Simulation summary

Ag<sub>2</sub>InGaTe<sub>2</sub>Se<sub>2</sub> [C2] by r²SCAN+rVV10 → density 5.86 g/cm³, energy above competing phases 24 meV/atom, cohesive energy 3.20 eV/atom
Ba4Bi3 [I-43d] by DFT (PBEsol) → density 6.77 g/cm³, energy above competing phases 19 meV/atom, states at Fermi level 1.06 per eV per atom
Sb<sub>4</sub>As<sub>2</sub>Se<sub>3</sub> [C2/m] by r²SCAN+rVV10 → density 5.83 g/cm³, energy above competing phases 76 meV/atom, cohesive energy 2.91 eV/atom, states at Fermi level 0.04 per eV per atom
Y6C5 [P-3m1] by r²SCAN+rVV10 → density 4.44 g/cm³, energy above competing phases 94 meV/atom, cohesive energy 6.24 eV/atom
Pt6Ga5Sn [P-62m] by DFT (PBEsol) → density 13.18 g/cm³, energy above competing phases 30 meV/atom, states at Fermi level 0.32 per eV per atom
HfZrC<sub>2</sub> [Fd-3m] by DFT (r2SCAN) → density 9.54 g/cm³, energy above competing phases 3 meV/atom, cohesive energy 7.86 eV/atom, states at Fermi level 0.12 per eV per atom
CsCrGeSeS3 [R-3] by DFT (r2SCAN) → density 3.56 g/cm³, energy above competing phases 40 meV/atom, cohesive energy 3.69 eV/atom
ThZr<sub>2</sub> [P6/mmm] by r²SCAN+rVV10 → density 8.63 g/cm³, energy above competing phases 128 meV/atom, cohesive energy 5.98 eV/atom, states at Fermi level 0.83 per eV per atom
MgZnSiO4 [Pnma] by DFT (r2SCAN) → density 4.14 g/cm³, energy above competing phases 34 meV/atom, cohesive energy 5.38 eV/atom
Cu<sub>3</sub>Sn<sub>4</sub> [C2/m] by DFT (r2SCAN) → density 8.02 g/cm³, energy above competing phases 78 meV/atom, cohesive energy 3.45 eV/atom, states at Fermi level 0.33 per eV per atom
Ru2NbGe [I4/mmm] by DFT (r2SCAN) → density 10.39 g/cm³, energy above competing phases 40 meV/atom, cohesive energy 6.10 eV/atom, states at Fermi level 0.41 per eV per atom
Rb<sub>3</sub>CuF<sub>6</sub> [P2<sub>1</sub>/c] by DFT (r2SCAN) → density 4.02 g/cm³, energy above competing phases -19 meV/atom, cohesive energy 3.69 eV/atom
Mo<sub>4</sub>P<sub>5</sub> [I4<sub>1</sub>md] by DFT (r2SCAN) → density 6.74 g/cm³, energy above competing phases 158 meV/atom, cohesive energy 4.88 eV/atom, states at Fermi level 0.41 per eV per atom
La<sub>3</sub>NTe<sub>3</sub> [P-1] by r²SCAN+rVV10 → density 6.18 g/cm³, cohesive energy 5.45 eV/atom
Cs<sub>2</sub>KGaF<sub>6</sub> [R-3m] by r²SCAN+rVV10 → density 4.34 g/cm³, cohesive energy 4.18 eV/atom
BC<sub>35</sub>N<sub>2</sub> [Cm] by r²SCAN+rVV10 → density 2.32 g/cm³, energy above competing phases 36 meV/atom, cohesive energy 7.56 eV/atom, states at Fermi level 0.04 per eV per atom
Zr4Mn3Fe3Ni2 [Amm2] by DFT (r2SCAN) → density 7.37 g/cm³, energy above competing phases 4 meV/atom, cohesive energy 4.90 eV/atom, states at Fermi level 0.42 per eV per atom
NaZr<sub>2</sub>Nb<sub>2</sub>Ge<sub>2</sub>O [P4/nmm] by DFT (r2SCAN) → density 6.40 g/cm³, cohesive energy 5.61 eV/atom, states at Fermi level 0.359 per eV per atom
Ba<sub>24</sub>LaO<sub>25</sub> [I4/m] by SCAN → density 6.07 g/cm³, states at Fermi level 0.11 per eV per atom
CsBC<sub>7</sub> [Pmmm] by DFT (r2SCAN) → density 2.84 g/cm³, energy above competing phases 0 meV/atom, cohesive energy 6.83 eV/atom, states at Fermi level 0.01 per eV per atom
MgZn<sub>2</sub>Be<sub>3</sub>S<sub>6</sub> [Pna2<sub>1</sub>] by DFT (r2SCAN) → density 3.00 g/cm³, energy above competing phases 30 meV/atom, cohesive energy 4.00 eV/atom
SrPd [Fm-3m], spin-unpolarized by DFT (r2SCAN) → density 5.51 g/cm³, cohesive energy 3.37 eV/atom, states at Fermi level 0.041 per eV per atom
NiSn4 [I41/amd] by DFT (r2SCAN) → density 7.49 g/cm³, cohesive energy 3.52 eV/atom, states at Fermi level 0.413 per eV per atom
KNaAc<sub>2</sub>N<sub>4</sub>H<sub>4</sub> [Cm] by DFT (r2SCAN) → density 5.42 g/cm³, energy above competing phases 2 meV/atom, cohesive energy 3.86 eV/atom
NbVC<sub>2</sub> [R-3m] by DFT (r2SCAN) → density 6.89 g/cm³, energy above competing phases 85 meV/atom, cohesive energy 7.11 eV/atom, states at Fermi level 0.40 per eV per atom
LiB [P63/mmc] by DFT (r2SCAN) → density 1.36 g/cm³, cohesive energy 4.09 eV/atom, states at Fermi level 0.161 per eV per atom
Sr<sub>2</sub>InMoO<sub>5</sub>N [Cmc2<sub>1</sub>] by DFT (r2SCAN) → density 4.80 g/cm³, energy above competing phases 128 meV/atom, cohesive energy 5.22 eV/atom
YZn [Cmcm] by DFT (r2SCAN) → density 5.46 g/cm³, energy above competing phases 31 meV/atom, cohesive energy 3.15 eV/atom, states at Fermi level 0.87 per eV per atom
Li7CuCo8C32O32 [P-43m] by DFT (r2SCAN) → density 1.78 g/cm³, energy above competing phases 357 meV/atom, cohesive energy 5.64 eV/atom
Hf<sub>2</sub>Zr<sub>5</sub>B<sub>4</sub>N<sub>4</sub> [R3m] by DFT (r2SCAN) → density 8.38 g/cm³, cohesive energy 7.14 eV/atom, states at Fermi level 0.234 per eV per atom
Zn<sub>6</sub>Al<sub>10</sub>B [R3m] by DFT (r2SCAN) → density 4.36 g/cm³, energy above competing phases 107 meV/atom, cohesive energy 2.90 eV/atom, states at Fermi level 0.31 per eV per atom
Mg47Zn6RuN36 [P-6] by DFT (r2SCAN) → density 3.19 g/cm³, energy above competing phases 67 meV/atom, cohesive energy 3.73 eV/atom